DFT results

NbOI2-structured monolayer NbOBr2, in a form with no polar shift, on the polar form's lattice / DFT (LDA) (remark: not checked against measurements; it has no polar well) / energy change on going from the polar form to this one: 0.0 meV per 8-atom cell
3C-SiC [F-43m], F on C's site, 3C polytype, charge +2, spin 1/2, about C3v symmetry, nucleus: C with 4 Si at 1.87 to 1.89 Å, 4.53 Å from the atom with the most spin, mean of 3 alike / hybrid DFT (HSE06) (remark: probably depends on the cell's size) / smallest-magnitude principal value of the ¹³C hyperfine tensor: 16.1 MHz / ¹³C hyperfine principal value A2 (intermediate in magnitude): 16.1 MHz / largest-magnitude principal value of the ¹³C hyperfine tensor: 16.8 MHz / core spin-polarisation contribution to the ¹³C Fermi contact term: 0.22 MHz
H-terminated Si(100)-(2×1) (one H per dimer atom), C atom (in CH3; bonded to 3 H, and to Si of the surface; one of 2 alike) of reacted InMe3 (split into CH3In (on Si) and 2 × CH3 (on Si)), coverage = 0.85/nm2 / HSE06 ΔSCF on r²SCAN+rVV10 geometries (remark: not checked against measurements; other products may be lower) / C 1s core-level shift relative to C bonded to 3 H and In in gas-phase InMe3: -0.45 eV
near-interface Ge dangling-bond defect backed by one Ge and two Si at SiO2 on relaxed Si0.25Ge0.75(001), at a depth of 1.4 Å in the Si0.25Ge0.75 from interface 1 / hybrid DFT (HSE06) (remark: one site in one model; this method failed its lab check on Si and SiC) / vertical trap level above EV of Si0.25Ge0.75, charge state 0 → -1: 0.89 eV / energy gained by relaxing the defect in charge state -1 from the geometry of charge state 0: 0.38 eV / vertical trap level above EV of Si0.25Ge0.75, charge state -1 → 0: 0.06 eV / energy gained by relaxing the defect in charge state 0 from the geometry of charge state -1: 0.45 eV / ΔQ (0/-1): 4.6 amu^½ Å
GaN [P63mc], wurtzite structure, in tension along [2-1-10], other stresses relaxed / DFT (r2SCAN) / ρv² of the slowest elastic wave at 22.5% elongation: 16.5 GPa
Ga2O3 in the amorphous state, Ga atom (bonded to 5 O; 2.43 Å from the defect) at interstitial H (charge +1; as a hydroxyl; nearest metals Ga at 2.3 Å, Ga at 2.4 Å, Ga at 2.5 Å, Ga at 2.7 Å and Ga at 3.1 Å) / DFT (r2SCAN) (remark: such values missed their lab check; a learned potential made the glass) / C_Q(⁷¹Ga): 21.3 MHz / quadrupolar asymmetry: 0.36
gaseous Co(SiH3)(CO)4, name: tetracarbonyl(silyl)cobalt / ωB97M-V//ωB97X-D3(BJ) / cation energy change on optimisation from the neutral molecule's geometry: -0.89 eV / anion energy change on optimisation from the neutral molecule's geometry: -0.67 eV
amorphous In-Zn oxide (In:Zn = 5:1), O atom (bonded to 4 In at 2.13 to 2.24 Å), defect-free, quenched sample 2 / r²SCAN with semicore states (remark: such values missed their lab check; a learned potential made the glass) / ¹⁷O quadrupole coupling C_Q (eQV_zz/h): 2.03 MHz
pristine Mo(110), reaction [C6H17N2Si]* + HfCl4 → Cl* + [C6H17N2Si]HfCl3* at a full inhibitor layer of bis(dimethylamino)dimethylsilane (bound by SiMe2(NMe2)2 → SiC6H17N2* + ½ H2; 2.0 per nm²), surface cell area 1.54 nm² / r²SCAN+rVV10 (remark: not checked against measurements) / reaction energy from the separated reactants to the adsorbed products: -0.96 eV
Ga dangling bond back-bonded to three As atoms near the HfO2/GaAs(110) interface, 1.0 Å into the GaAs from interface 2, the lower (110) face of GaAs against HfO2, total charge 0, reaction: Ga• + H2 → Ga-H + H / HISS + transition-state theory with a kT/h prefactor (remark: one path at one site in one model; the released atom ends up bonded, not free; not checked against measurements) / order of magnitude, log10(k/s⁻¹), of the forward rate with zero-point vibrational energy correction at 125 °C: 5.3 / order of magnitude, log10(k/s⁻¹), of the forward rate with zero-point vibrational energy correction at 400 °C: 8.7 / zero-point-corrected log10 of the reverse reaction rate in s⁻¹ at 125 °C: 3.2 / zero-point-corrected log10 of the reverse reaction rate in s⁻¹ at 400 °C: 7.4
third TS in the Ge-Si bond-breaking reaction between OH⁻(aq) and the SiGe model cluster GeH2(OH)-SiH3, 3 further explicit waters, etchant at 1 mol/L, associative path; at this point: H transfer / ωB97M-V/SMD//B3LYP-D4 / partial charge on the central Ge from IAO population analysis: 1.12 e / charge of the departing Si atom in the intrinsic atomic orbital basis: 0.04 e
tetragonal (P42/nmc) Hf0.5Zr0.5O2 with Si on 3.12% of the cation sites, stress-free, one quasi-random Zr16Hf15SiO64 cell / DFT (r2SCAN) (remark: the same calculation in r2SCAN+rVV10 missed its lab check; the tetragonal cell is distorted, and is tetragonal only on average; functionals disagree widely) / tr(ε^S)/3 (static, relative): 34.5 / smallest eigenvalue of the static εr tensor at zero strain change: 18.7 / intermediate principal component of the static permittivity tensor (clamped): 39.2 / largest principal static dielectric constant at fixed strain: 45.6
2H-tungsten(IV) sulfide, I-for-S substitution / r²SCAN+rVV10 with HSE06 band edges (remark: such peaks were too low in GaN; this method missed its lab check on levels) / peak emission energy Eem for hole capture at charge 0 (if radiative): 1.11 eV
O vacancy with added Cl near the amorphous HfO2/amorphous InGaZn4O7 interface, 0.2 Å into the a-HfO2 from interface 1 / HISS (remark: one site in one model; the defect moves or rebonds away from this site; a lower structure may be missing; not checked against measurements) / energy released on binding a free Cl atom, with the Fermi level at the valence-band maximum of amorphous InGaZn4O7: -1.55 eV / binding energy of Cl relative to a free Cl atom (positive if bound), Fermi level at midgap of amorphous InGaZn4O7: 0.14 eV / E_bind of Cl (isolated-atom reference, positive = stable against loss of the atom), EF at the amorphous InGaZn4O7 CBM: 1.84 eV
the gas-phase dissociative ionization e⁻ + MgCl(NH2) → MgCl + NH2⁺ + 2 e⁻ / r²SCAN-D4//ωB97X-D3(BJ) (remark: not checked against measurements) / Eth (thermochemical, 0 K): 14.39 eV
the gas-phase oxidative addition Ir(MeCp) + H2O → IrH(MeCp)(OH) / transition-state theory with Eckart tunneling on ωB97M-V//ωB97X-D3(BJ) (remark: this method missed its lab check on rates; needs a change of spin, so may be far slower; overstated, as the saddle lies below the reactants; may be far slower at low pressure; strong spin-orbit coupling is left out) / log10 of the per-collision reaction probability for the singlet pathway at 100 °C in the high-pressure limit: 0.0 / log10 of the per-collision reaction probability for the singlet pathway at 200 °C in the high-pressure limit: -0.2 / log10 of the per-collision reaction probability for the singlet pathway at 300 °C in the high-pressure limit: -0.7 / log10 of the per-collision reaction probability for the singlet pathway at 400 °C in the high-pressure limit: -1.3
single gas-phase pair of neutral Cu and Mo atoms, putative electronic ground state / scalar-relativistic r²SCAN / energy of the highest occupied orbital at an internuclear distance of 1.3 Å: -3.59 eV / energy of the highest occupied orbital at an internuclear distance of 1.4 Å: -4.12 eV / energy of the highest occupied orbital at an internuclear distance of 1.5 Å: -4.10 eV / energy of the highest occupied orbital at an internuclear distance of 1.6 Å: -4.13 eV / energy of the highest occupied orbital at an internuclear distance of 1.8 Å: -4.23 eV / energy of the highest occupied orbital at an internuclear distance of 2 Å: -4.34 eV
reaction CuI* + SiH3* → Cu* + SiH3I* on Cu(111) / optB88-vdW//rev-vdW-DF2 (remark: the same calculation in rev-vdW-DF2 missed its lab check) / activation barrier with respect to the separately adsorbed reactants: 1.08 eV
sapphire (aluminum(III) oxide), oxygen divacancy, charge -2, atom: O with 3 Al at 1.79 to 1.85 Å, 2.5 Å from the defect / DFT (r2SCAN) (remark: leaves out electrons in basins with no nucleus) / ground-state Bader charge of O: -1.66 e / shift in the QTAIM atomic charge of O from its value in the defect-free crystal: 0.01 e
•Ga≡N3 defect near the interface of SiO2 on polar-face GaN, 0.7 Å into the GaN from interface 1, the Ga face, (0001), of GaN against SiO2, total charge 0, reaction: Ga• + NH3 → Ga-NH2 + H / r²SCAN+rVV10 + transition-state theory with a kT/h prefactor (remark: one path at one site in one model; the released atom ends up bonded, not free; not checked against measurements) / order of magnitude, log10(k/s⁻¹), of the forward rate with zero-point vibrational energy correction at 125 °C: -1.1 / order of magnitude, log10(k/s⁻¹), of the forward rate with zero-point vibrational energy correction at 400 °C: 4.9
amorphous In-Ga-Zn-O (In:Ga:Zn = 1:3:6), Zn atom (bonded to 4 O; 3.12 Å from the defect) at an O vacancy (charge +2; the missing O was bonded to 1 Ga and 3 Zn; nearest metals Zn at 1.9 Å, Zn at 2.4 Å, Ga at 2.8 Å, Zn at 3.0 Å and Zn at 3.1 Å) / DFT (r2SCAN) (remark: not checked against measurements; a learned potential made the glass; without the cell's charged background, about 0.2 eV higher per unit of positive charge; with the core hole its sign may differ) / ΔEB(Zn 1s, initial state) with respect to the pristine-film Zn average: 0.56 eV / initial-state Zn 1s core-level binding energy shift relative to the same atom in the defect-free structure: 0.53 eV
cubic perovskite strontium titanium trioxide, Li-for-Sr substitution / hybrid DFT (HSE06) (remark: not checked against measurements) / highest thermodynamically stable charge state: 1 e / lowest stable defect charge state: -1 e
reaction in which gaseous Ir(acac)(CO)2 and SiCl4 swap ligands to produce gaseous IrCl(CO)2 and SiCl3OC(CH3)(CHC(CH3)(O)), acac: acetylacetonate / transition-state theory with Eckart tunneling on PBE0-D3(BJ)//ωB97X-D3(BJ) (remark: not checked against measurements) / log10 k at 100 °C (high-pressure limit, k in cm³ molecule⁻¹ s⁻¹): -29.0 / log10 k at 200 °C (high-pressure limit, k in cm³ molecule⁻¹ s⁻¹): -26.2 / log10 k at 300 °C (high-pressure limit, k in cm³ molecule⁻¹ s⁻¹): -24.3 / log10 k at 400 °C (high-pressure limit, k in cm³ molecule⁻¹ s⁻¹): -23.0
gaseous VO(NH2)2, name: diamidooxovanadium / PBE0-D3(BJ)//ωB97X-D3(BJ) (remark: not checked against measurements) / vertical ionization energy: 8.20 eV / adiabatic ionization potential: 7.91 eV / EA_v: 0.18 eV / adiabatic electron affinity: 0.83 eV / vertical detachment energy of the anion: 1.59 eV
SiCl3OCH(CH2N(CH3)2)(CH3) on Si-terminated NiSi2(111) / detailed balance with unit sticking on rev-vdW-DF2 (remark: this method missed its lab check on binding energies) / lg(k_des/s⁻¹) at T = 200 °C: 7.7 / lg(k_des/s⁻¹) at T = 300 °C: 9.5 / lg(k_des/s⁻¹) at T = 400 °C: 10.9
the gas-phase reaction Al(N(CH3)2)2Cp → Al(N(CH3)2)(CH3N)Cp + CH3 / rev-vdW-DF2//PBE0-D3(BJ) (remark: not checked against measurements) / 298 K enthalpy of reaction: 338.7 kJ/mol
beta-trisilicon tetranitride [P63/m, no. 176], complex of the O interstitial and an O-for-N substitution, charge 0, spin 1/2, on the N site with 3 Si at a mean 1.73 Å, about Cs symmetry, nucleus: N with 3 Si at 1.77 Å, 2.22 Å from the atom with the most spin / PBEsol on HSE06 geometries / isotropic ¹⁴N hfcc: 14.4 MHz / ¹⁴N anisotropic hyperfine constant b (A∥ = a + 2b): 16.0 MHz / ¹⁴N nuclear quadrupole coupling constant: -0.31 MHz / local spin population from Voronoi analysis: 0.300 electrons
surface reaction Ta(NH2)Cl2(ads) → Ta(HCl)(NH)Cl(ads) on N-terminated ε-TaN(10-11) / rev-vdW-DF2 / nitrogen-hydrogen distance in the activated complex (bond being broken): 2.39 Å / d(Cl–H) at the transition state for the incipient bond: 1.31 Å / transition-state imaginary-mode wavenumber with immobile slab atoms, sign dropped: 94 cm⁻¹ / transition-state net Bader charge of the adsorbate: -0.21 e / ZPVE correction to the forward barrier height: -0.18 eV
zinc-blende SiGe, native Si interstitial, an ordered alloy, charge +1, spin 1/2, about C1 symmetry, nucleus: Si with 5 Ge at 2.37 to 2.69 Å, 4.88 Å from the atom with the most spin / hybrid DFT (HSE06) (remark: this charge is never the stable one; sensitive to the k-mesh; rough, as it's sensitive to the k-mesh; the isotropic part lacks core polarization) / ²⁹Si A-tensor principal component of least magnitude: -16.3 MHz / ²⁹Si principal hyperfine coupling constant (intermediate in magnitude): -18.3 MHz / ²⁹Si A-tensor eigenvalue of greatest magnitude: -27.8 MHz
amorphous InGaZnO4 surface with an OH density of 6.9 nm⁻², reaction O-H* + Ru(EtCp)2 → O-Ru(EtCp)* + EtCpH (Ru(EtCp)2 = bis(ethylcyclopentadienyl)ruthenium) at a full inhibitor layer of (dimethylamino)trimethylsilane (bound by SiMe3(NMe2) + H* → SiC3H9* + C2H7N; 3.4 per nm²), less one molecule per cell,, surface cell area 1.16 nm² / optB88-vdW//r²SCAN+rVV10 (remark: not checked against measurements; one patch of a glass that a learned potential made; the slab has a lower form) / ETS relative to the separated reactants: 3.04 eV / activation barrier from the adsorbed state: 4.05 eV / transition-state energy difference between the inhibited and uninhibited surfaces (inhibited − uninhibited, each at its best site): 2.72 eV / reaction energy from the separated reactants to the adsorbed products: 1.70 eV / E(separated products) − E(separated reactants): 2.07 eV
amorphous Ga-Zn oxide (Ga:Zn = 5:1), Ga atom (neighbours O at 1.83, 1.89 and 1.90 Å; H at 1.57 Å; nearest metal Ga at 3.00 Å; 1.57 Å from the defect) at an O vacancy holding one H (charge 0; as H on metal; the missing O was bonded to 3 Ga; nearest metals Ga at 1.7 Å, Ga at 2.2 Å, Ga at 2.4 Å, Ga at 3.1 Å and Zn at 3.5 Å) / DFT (r2SCAN) (remark: a learned potential made the glass; this form is never the stable one in HSE06) / Ns↑ − Ns↓ in the atom's PAW sphere: -0.006 electrons / atomic p spin population (PAW sphere): 0.003 electrons / on-site d spin population (PAW sphere): 0.012 electrons
N2H4 adsorbed on Ru(0001) bearing a monolayer H overlayer in fcc hollows, associative (non-dissociative) adsorption at 0.99 nm⁻² / vdW-DF2 / shortest bond from adsorbate N to surface Ru: 2.53 Å